Compound  Symmetry  System  Functional  Remark  Result
(111) face of silicon with every top atom singly terminated by hydrogen and a subsequent HCl loading of 3.5 nm⁻²  -  recoil ejection of SiH3 from the surface, center-of-mass impulse on SiH₃ along the outward normal, with its Si atom 0.89 Å below the highest atom and 1 Si-Si bond to the substrate, cell area 1.15 nm², T = 0 K  r²SCAN+rVV10 on r²SCAN geometries  the same calculation in r2SCAN missed its lab check on differences between elements' cohesive energies  single-point removal energy of neutral SiH₃ with no geometry optimization 3.19 eV
Ge (germanium)  -  substitutional Sn impurity complexed with a vacancy, ground-state structure at each charge state q  HSE06  -  formation energy relative to the unstrained crystal at -1.5% hydrostatic volume strain, charge -1, Fermi energy at the valence band edge -113 meV; formation energy relative to the unstrained crystal at +1.5% hydrostatic volume strain, charge -1, Fermi energy at the valence band edge 99 meV; formation energy relative to the unstrained crystal at -2% biaxial strain in the (001) plane, most stable orientation, defect charge -1, Fermi energy at the valence band edge -410 meV; formation energy relative to the unstrained crystal at +2% biaxial strain in the (001) plane, most stable orientation, defect charge -1, Fermi energy at the valence band edge -84 meV; change in defect formation energy at -1% strain under uniaxial stress along [110] for charge state -1, most favorable orientation, Fermi level at the VBM -192 meV; change in defect formation energy at +1% strain under uniaxial stress along [110] for charge state -1, most favorable orientation, Fermi level at the VBM -92 meV
wz-CdS (P6_3mc) with In substituting on 6.25% of the Cd sites, 1.2×10²¹ cm⁻³  -  neutral dopants in a periodic supercell, lattice constants fixed at the undoped r2SCAN+rVV10 values, without SOC  LAK on r²SCAN geometries  not checked against measurements  Fermi level position above the CBM (pristine host, same electron density, compensating jellium) 1.286 eV
amorphous oxide with a metal composition of In:Ga:Zn = 3:1:1  -  O atom (of a hydroxyl; neighbours In at 2.17 Å (which has 5 O), In at 2.37 Å (6 O), In at 2.55 Å (6 O); H at 0.993 Å; 0.99 Å from the defect) at interstitial H (charge +1; as a hydroxyl; nearest metals In at 2.4 Å, Zn at 2.6 Å, In at 2.6 Å, In at 2.9 Å and Ga at 3.0 Å)  HSE06 on r²SCAN geometries  such values missed their lab check; a learned potential made the glass  ¹⁷O quadrupole coupling C_Q (eQV_zz/h) 5.55 MHz; asymmetry η_Q of the quadrupole coupling tensor 0.65
cubic yttrium sesquioxide  Ia-3, no. 206  Y-site Ca, 6-fold O-coordinated Y site, mean distance 2.28 Å, total magnetic moment 1 μB for q = 0 and 0 μB for q = -1  HISS  the same atoms are lower as another defect  mass-weighted displacement ΔQ between charge states 0 and -1 2.90 amu^½ Å; maximum displacement of any atom between the q = 0 and q = -1 geometries 0.17 Å
OH⁻-mediated Zr–O bond scission in the ZrO₂ model cluster Zr(OH)₃-OZr(OH)₃ in water  -  1 additional explicit water molecule(s), etchant 1 mol/L, hydrolysis pathway  LC-ωPBE-D3(BJ)/SMD//B3LYP-D4  this method missed its lab check; includes the metal's uptake of water; the metal may hold too few waters; with so few waters the separated reactants lie too high, so the etchant seems too reactive; forms with a further bridge, which can be much lower, were left out  G_rel of the reactant complex (RC) at 25 °C, with the infinitely separated reactants set to zero -88.2 kJ mol⁻¹; activation free energy ΔG‡ for breaking the Zr-O bond at 25 °C (referenced to infinitely separated reactants) -32.7 kJ mol⁻¹; ΔG(separated reactants → product complex) at 25 °C -36.0 kJ mol⁻¹
Br atom transfer from adsorbed SiBrCH₃ to the Si-terminated Mo₅Si₃(110) surface, leaving SiCH₃*  -  -  harmonic transition-state theory on RPBE//rev-vdW-DF2  -  200 °C forward rate constant, log10(k/s⁻¹) 6.5; 300 °C forward rate constant, log10(k/s⁻¹) 7.6; 400 °C forward rate constant, log10(k/s⁻¹) 8.3; log10 of the reverse rate constant in s⁻¹ at 300 °C, per site at unit coverages 3.9
Ru(0001) with a (2×2) O adlayer at quarter-monolayer coverage in hcp hollows  -  band of the umbrella of CH3 bonded to C (one mode per cell) at the reacting site after the step Pt(MeCp)Me3 → Pt(MeCp)Me2* + Me*, simulation cell of 1.0 nm²  rev-vdW-DF2  not checked against measurements; the product may have lower forms  out-of-plane IR intensity per cell 0.3 km/mol
α-Al2O3  R-3c  Pb on Al's site, net spin 0 μB at charge +1 and 1 μB at charge 0  r²SCAN + one-dimensional multiphonon theory with HSE06 coupling  such values missed their lab check badly, and real capture can be far faster  direct multiphonon hole capture cross-section at 300 K, charge state 0 1.2e-21 cm²
interstitial H in amorphous In-Sn-Zn oxide (In:Sn:Zn = 1:1:1)  -  mean over sites  HSE06 (relaxed in HSE06)  a learned potential made the glass; not checked against measurements; some of its traps are shallow in r2SCAN, and may ionise in a larger cell  E_rel of OH next to two trapped electrons (charge -1, hydride taken as zero) -0.56 eV
amorphous phase of SnO₂  -  reaction Sn-O + CH3OH → Sn-OCH3 + H-O of one molecule with one Sn-O bond, one scissile bond of 1.93 Å selected for a low-lying transition state, with 5 O around the target Sn and 2 Sn around the leaving O, whose other bond is at 141° to it  PBE0-D3(BJ) on r²SCAN+rVV10 geometries  a learned potential made the glass; the attacked bond doesn't fully break  computed E_LUMO − E_HOMO at Γ for the TS cell 3.29 eV; computed E_g (supercell, Γ, product state) 3.15 eV
VN (vanadium(III) nitride)  P-6m2, no. 187  vacancy-mediated migration of Rh, substitutional on the N site, paired with V_N  optB86b-vdW on r²SCAN geometries  the same calculation in r2SCAN missed its lab check; may not be converged with the cell's size; an upper bound  diffusion activation energy at constant vacancy concentration 2.38 eV
alpha-cristobalite SiO₂ (101) surface carrying 4.9 × 10¹⁴ single silanols/cm²  -  band of the antisymmetric deformation of CH3 bonded to C (mixed with the scissor of CH2 bonded to C and N; 4 modes per cell) at the reacting site after the step O-SiMe3* + SiH2(NEt2)2 → O-SiH2(NEt2)* + SiMe3(NEt2) (earlier: SiMe3(NMe2) binds at O-H and loses NMe2 as HNMe2), simulation cell of 1.6 nm²  r²SCAN+rVV10  not checked against measurements; the product may have lower forms  out-of-plane IR intensity per cell 5.9 km/mol
Cu  Fm-3m  randomly placed Ta atoms on Cu sites, 12.0 per 100 lattice sites  PBEsol  -  g(E_F), electronic density of states per atom at the Fermi level 0.45 states/(eV atom)
Br in place of one Al atom 2.9 Å below the Al-terminated NiAl(100) surface  -  -  rev-vdW-DF2  run without spin, though it may be magnetic  Δz of Br from the topmost clean-surface atoms (positive outward) -3.03 Å; Br displacement from the ideal lattice site 0.18 Å; Br–Ni nearest-neighbour distance 2.49 Å; Br–Al nearest-neighbour distance 2.78 Å; q_Bader(Br) -0.54 e; largest host-lattice atomic displacement u_max 0.28 Å
Si4O5N2 on Si(001)  -  Si dangling bond (backed by three Si, a centre of the Pb family) near the interface, 0.9 Å into the Si from interface 1, total charge 0, reaction: Si• + HF → Si-F + H  RPBE  one path at one site in one model; not checked against measurements  ΔE(∞), reactants and products each at infinite separation 1.11 eV